PBEsol ΔSCF on r2SCAN+rVV10 geometries gives a surface Al atom (bonded to 5 O, and to O of the adsorbate; 0.2 Å below the adsorbate-free surface's top heavy atom) beside intact adsorbed EtOH on clean α-Al2O3(1-102) surface (coverage = 0.82/nm2) an Al 2p3/2 BE shift from the substrate signal of 0.13 eV. r2SCAN ΔSCF on r2SCAN+rVV10 geometries gives a surface Al atom (bonded to F and 3 N; 1.7 Å below the adsorbate-free surface's top heavy atom) beside intact adsorbed HNMe2 on partially F-terminated AlN(0001) (three F to every four top Al atoms) (coverage = 1.00/nm2) (remark: its lab check passed, but had no case like this; the slab has an unscreened polarization field; the slab's own field lowers the top's lines by roughly 0.55 eV against the substrate's; a bond of the surface opens) an Al 2p3/2 BE shift from the substrate signal of -0.27 eV and an initial-state term of ΔE_B(Al 2p3/2) relative to the substrate line of -0.68 eV.